crystal  space group  case  functional  remark  result
Nb<sub>3</sub>Te<sub>4</sub>  P6<sub>3</sub>/m, hexagonal  -  DFT (r2SCAN)  -  shear modulus 39 GPa; elastic modulus (E) 97 GPa
Th<sub>6</sub>BaK<sub>6</sub>F<sub>30</sub>  R-3, rhombohedral  -  DFT (r2SCAN)  -  net spin moment 0.00 Bohr magnetons per atom
TaZrMgLiN<sub>4</sub>  C2, monoclinic  (22-1) slab  DFT (r2SCAN)  -  surface energy σ 1.19 J/m^2
Lu<sub>4</sub>Rb<sub>3</sub>CsO<sub>8</sub>  R-3m, rhombohedral  -  an estimate of Ce³⁺'s light (r2SCAN+U ΔSCF and a learned potential's force constants, scaled to measurement)  -  estimated photon energy of 5d → 4f emission from trivalent cerium 1.79 eV
Nb<sub>2</sub>B  I4/mcm, tetragonal  (101) slab  DFT (r2SCAN)  -  surface energy σ 2.82 J/m^2
Au<sub>2</sub>CuCs<sub>2</sub>  Cmce, orthorhombic  -  r2SCAN+rVV10  -  formation energy -0.10 eV per atom
BiBe<sub>3</sub>Hf<sub>2</sub>  R-3m, rhombohedral  (0001) slab  r2SCAN+rVV10  -  work function Φ 4.93 eV
Ti<sub>2</sub>NiMgO<sub>6</sub>  R3, rhombohedral  -  r2SCAN+U  -  calculated minimum vertical gap between the valence and conduction bands 3.53 eV
CsGaS<sub>2</sub>O<sub>8</sub>  P-3, trigonal  -  r2SCAN+rVV10  -  net spin moment 0.00 Bohr magnetons per atom
TiAlPrBaO<sub>6</sub>  P4mm, tetragonal  (110) slab  DFT (r2SCAN)  4f levels left out  VBM depth below vacuum 5.88 eV
Ga<sub>6</sub>Sb<sub>5</sub>Se<sub>6</sub>  P2, monoclinic  -  hybrid DFT (HSE06)  -  calculated minimum vertical gap between the valence and conduction bands 1.36 eV; bandgap calculated with spin–orbit coupling (SOC) 1.12 eV
Ag<sub>2</sub>Pt<sub>2</sub>Ni  I4/mmm, tetragonal  -  DFT (r2SCAN)  -  net spin moment 0.00 Bohr magnetons per atom
Al<sub>2</sub>CaTe<sub>2</sub>S<sub>2</sub>  R-3m, rhombohedral  -  hybrid DFT (HSE06)  -  calculated E<sub>g</sub> 3.15 eV
LaPrF6  P321  -  r2SCAN+rVV10  -  V/N 13.3 Å³ per atom
Cd<sub>2</sub>Ba<sub>2</sub>As<sub>2</sub>S  R-3m, rhombohedral  -  r2SCAN+rVV10  -  shear modulus 29 GPa; elastic modulus (E) 73 GPa
Zn<sub>4</sub>CuLaSr<sub>3</sub>Na<sub>2</sub>Si<sub>5</sub>  R3m, rhombohedral  -  r2SCAN+rVV10  -  formation energy -0.43 eV per atom